Computed values

According to LAK on r2SCAN geometries, an O atom (bonded to 2 In and 1 Ga at 1.85 to 2.09 Å) in amorphous In-Ga mixed oxide with a molar In-to-Ga ratio of 1:2 (defect-free, quenched sample 2) (remark: such values missed their lab check; a learned potential made the glass) has a nuclear quadrupole coupling constant C_Q of ¹⁷O of 5.93 MHz.
According to r2SCAN-D4/SMD//B3LYP-D4 with 12 explicit outer waters, the acid ionization reaction C4H5O4⁻(aq) ⇌ H⁺(aq) + C4H4O4²⁻(aq) (ligand, in any protonation state: succinate) (remark: the method's mean absolute error on like measurements is 2.0 log units) has a −log Ka at 25 °C of 3.2.
According to detailed balance with unit sticking on optB88-vdW//rev-vdW-DF2, MoOI3 adsorbed on Mo(110) (remark: the same calculation in rev-vdW-DF2 missed its lab check on binding energies; some starts fell apart, so it may be short-lived) has a log10 of the thermal desorption rate constant k_des in s⁻¹ at 200 °C of -52.3, a log10 of the thermal desorption rate constant k_des in s⁻¹ at 300 °C of -39.8 and a log10 of the thermal desorption rate constant k_des in s⁻¹ at 400 °C of -31.1.
According to r2SCAN+rVV10, the ML InSe/ML Al2Te3 vdW heterostructure (Al2Te3 in the polar α-In2Se3 phase) (1×1 on 1×1 cells, the polar layer strained to fit, the polar layer's dipole towards InSe, which lies on its fourfold side) (remark: not checked against measurements; rough, as the gap is nearly or fully closed) has a conduction band edge difference (InSe minus polar layer) of -0.963 eV and an InSe CB edge vs. vacuum below the polar layer of -5.510 eV.
At the DFT-r2SCAN level, the polar Pca2₁ phase of HfO2 with 6.25 cat.% Ce ((111) film at -3% biaxial strain, one quasi-random Hf30Ce2O64 cell, uniform polarization reversal with the polar and spacer layers swapping roles) (remark: the same calculation in r2SCAN+rVV10 missed its lab check; real films switch at far lower fields) shows an intrinsic coercive field for forward switching, from the steepest slope of the energy path of 8.2 MV/cm and an intrinsic coercive field from max. dE/dP along the path, backward switching of 7.6 MV/cm.
According to DFT-PBEsol, the Ba3Zr2O7 member of the Ruddlesden-Popper homologous series ((001) film at +2% biaxial strain, space group Cmcm, the ideal Ruddlesden-Popper cell's axes a ≤ b, single domain at 0 K and fixed strain) (remark: not checked against measurements) has an orientationally averaged static dielectric constant of 90.9, a static k value in the film thickness direction of 22.8, a static εr (E ∥ a) of 125, a static κ along the b axis of 125 and a static permittivity εc of 22.8.
At the r2SCAN+rVV10 level, titanium-doped tetragonal-phase Hf0.5Zr0.5O2 (P42/nmc), doping level 6.25% of cation sites (stress-free, one quasi-random Hf15Zr15Ti2O64 cell) (remark: not checked against measurements) shows a minimum pseudocubic lattice parameter of 5.056 angstrom, a pseudocubic lattice parameter bpc, with apc ≤ bpc ≤ cpc of 5.057 angstrom and a longest pseudocubic lattice parameter of 5.200 angstrom.
At the B3LYP-D4/C-PCM level, the second transition state in the aqueous cleavage of the Si-N bond of Si(OSi(OH)3)(OH)2-NHSiH3 (a cluster model of nitride with silica on it) by OH⁻ (3 further explicit waters, etchant at 1 mol/L, associative path; at this point: H transfer) shows a Si–N_LG distance (LG: leaving group) of 1.918 angstrom and a magnitude of the imaginary wavenumber of 1079 cm⁻¹.
At the r2SCAN+rVV10 level, Hf0.5Zr0.5O2 with the monoclinic P21/c structure, Ca acceptors on 6.25% of the cation sublattice, O-site vacancies (3.12%) providing charge compensation (clamped to the polar phase's (111) plane at 0% biaxial strain, in its own lowest orientation, one quasi-random Hf15Zr15Ca2O62 cell) (remark: the monoclinic phase is strongly distorted) shows an average Born effective charge of Ca of 2.57 e, an average Born effective charge of Hf of 5.17 e, an average Born effective charge of Zr of 5.22 e and an average Born effective charge of O of -2.60 e.
According to DD-r2SCAN, a substitutional Cu impurity at the Hf site in hafnium zirconate (Pc) (net spin 1 μB at charge -2 and 0 μB at charge -3) (remark: the host also self-traps holes; such barriers missed their lab check, and real ones can be far lower) has a Marcus barrier height for hole trapping at the defect with charge -3 of 2.26 eV.
At the optB88-vdW//r2SCAN+rVV10 level, the reaction OH* + aniline → NHPh* + H2O on OH-terminated wz-CoO(0001), 5.7 bridge-bonded OH per nm², a model for cobalt's native oxide (1.40 nm² cell) (remark: r2SCAN+rVV10 missed its lab check on barriers; includes a rearrangement of the surface; this method nearly closes the oxide's gap) shows an energy barrier with respect to the adsorbed state of 0.74 eV.
According to DFT-r2SCAN, an In atom (bonded to 5 O at 2.13 to 2.20 Å) in amorphous In-Ga mixed oxide with a molar In-to-Ga ratio of 3:1 (defect-free, quenched sample 1) (remark: such values missed their lab check, which had only other elements; a learned potential made the glass) has a ¹¹⁵In nuclear quadrupole coupling constant (C_Q) of 163 MHz and a quadrupolar asymmetry parameter ηQ of 0.62.
At the HSE06-D3(BJ)//r2SCAN+rVV10 with a ωB97M-V cluster correction level, the etch step (*Ge)GeCl3 + H(g) → *Ge• + GeHCl3(g) (H• breaking the last Ge-Ge back bond; once the site has reacted with 2 Cl2) on (2×1) Ge(100) with Cl on every dimer atom, one each (1.28 nm² cell) (remark: r2SCAN+rVV10 missed its lab check on barriers; includes the strain of a crowded layer; semilocal DFT tends to lower or remove radicals' barriers) shows a reaction barrier with respect to the adsorbed reactant of 0.42 eV and a transition-state energy vs. reactants at infinite separation of 0.45 eV.
According to DFT-r2SCAN, a Ga atom (bonded to 5 O; 3.25 Å from the defect) at interstitial H (charge -1; as H on metal; nearest metals Zn at 1.6 Å, Zn at 2.0 Å, Zn at 2.6 Å, Ga at 3.1 Å and Ga at 3.2 Å) in low-density non-crystalline InGaZnO4 (mass density 5.53 g/cm³) (remark: such values missed their lab check; a learned potential made the glass; usually not the lowest form at this charge) has a C_Q (e²qQ/h) of ⁷¹Ga of -14.5 MHz and a quadrupolar asymmetry parameter ηQ of 0.68.
At the ωB97X-D3(BJ) level, gaseous SnH2(C2H4)⁺ (doublet, cation of: (ethylene)dihydridotin) shows a Sn–H distance (center to ligand) of 1.697 angstrom, a shortest Sn–C bond length (central atom to ligand) of 2.482 angstrom, a longest Sn–C distance from the central atom to a ligand of 2.639 angstrom, a C2H4-Sn-H angle of 99 degrees and a θ_H-Sn-H of 120 deg.
At the optB88-vdW//rev-vdW-DF2 level, SiCl2SiCl3 adsorbed on the (110) facet of Mo3Si with Si as the terminating layer (remark: the same calculation in rev-vdW-DF2 missed its lab check) shows a formation energy referenced to gas-phase HCl, SiH4 and H2 of -5.87 eV.
According to HSE06 ΔSCF on r2SCAN+rVV10 geometries, an N atom (bonded to 2 H and N, and to Si of the surface) of intact adsorbed N2H4 on F-covered Si(100)-p(2×1) with all dimers doubly occupied (one F per dimer Si) (coverage 0.85 per nm²) has a N 1s binding energy (referenced to the vacuum level of the adsorbate-free surface, calibrated to one measured line) of 407.31 eV.
According to harmonic transition-state theory on r2SCAN+rVV10//rev-vdW-DF2, the (Cp)* → CHCHCHCHCH* step on the Ru(0001) surface (remark: the same calculation in rev-vdW-DF2 missed its lab check on barriers) has a log10 k_fwd (s⁻¹) at 200 °C of 3.3, a log10 k_fwd (s⁻¹) at 300 °C of 4.9, a log10 k_fwd (s⁻¹) at 400 °C of 6.1 and a base-10 logarithm of the reverse reaction rate constant in s⁻¹ at 300 °C of 2.7.
According to r2SCAN+rVV10, a freestanding (101)-oriented tetragonal HfO2 (P42/nmc) thin film with a thickness of 5 cation layers (indexed on a 3.6 × 3.6 × 5.2 Å cell, at -3% biaxial strain, bare) (remark: not checked against measurements) has an effective coordination number (ECoN) of cation layer 1, counted from the surface (average of the two surfaces) of 6.6, an effective coordination number (ECoN) of cation layer 2, counted from the surface (average of the two surfaces) of 7.2 and an effective coordination number (ECoN) of cation layer 3, counted from the surface (average of the two surfaces) of 7.0.
According to DFT-HSE06, interstitial Al in 3R-indium(II) selenide (with the pure elements as reservoirs) (remark: a lower state may be missing; the guest may have taken a host atom's site; not checked against measurements) has a ΔHf (EF = E_VBM + Eg/2) of 0.60 eV, a thermodynamically stable charge state at EF = E_VBM + Eg/2 of 1 e and a defect formation energy at the valence band maximum (q = +1) of 0.03 eV.
At the r2SCAN+rVV10 level, the reaction Si-N + NH3 → Si-NH2 + H-N of one molecule with one Si-N bond in hydrogenated a-SiCN containing 39 atom % H (Si36N22C28H54 supercell) (at one 1.77 Å bond picked for a low transition state, with the attacked Si bonded to 2 N and 2 C, and the leaving N to 1 H and 2 Si at angles of 116° and 118° to the bond) (remark: this method missed its lab check on reaction energies; the glass is a bond-switching model) shows a ΔG_rxn (25 °C, each gas at 1 bar) of 0.28 eV, a ΔG_rxn (400 °C, each gas at 1 bar) of 0.87 eV and a ΔG_rxn (900 °C, each gas at 1 bar) of 1.62 eV.
According to DFT-r2SCAN, wurtzite AlN co-doped with Ca (8.33% of cation sites) and Si (8.33% of cation sites) ((0001) film at +2% biaxial strain, one quasi-random Al40Ca4Si4N48 cell, single domain) (remark: not checked against measurements) has a 33 component of the piezoelectric stress tensor e of 1.86 C/m², a 31 component of the piezoelectric stress tensor e of -0.41 C/m², a 15 component of the piezoelectric stress tensor e of -0.20 C/m² and an e31,f piezoelectric coefficient of a substrate-clamped film of -1.10 C/m².
At the optB86b-vdW on r2SCAN geometries level, a substitutional Ru impurity at the W site in tungsten hemicarbide (P-31m) (remark: not checked against measurements) shows a Ru impurity formation energy, referenced to bulk Ru and bulk W of 0.65 eV.
At the a mean-field microkinetic model on r2SCAN+rVV10//rev-vdW-DF2 (worse than guessing on published processes) level, Ir growth on Ir(111) by thermal ALD with alternating (EtCp)Ir(cod) and NH3 pulses (doses: 10 Pa for 2 s then 100 Pa for 10 s, with 5 s purges, cod: 1,5-cyclooctadiene) (remark: this model missed its lab check; the model has no sink for the precursor's carbon, so any that stays limits growth; no growth of Ir, with solid C favoured; that may be false, as this functional puts deposition too far uphill) shows a net Ir GPC at 100 °C of 0.00 atoms/nm², a net Ir GPC at 200 °C of 0.00 atoms/nm², a net Ir GPC at 300 °C of 0.00 atoms/nm² and a net Ir GPC at 400 °C of 0.00 atoms/nm².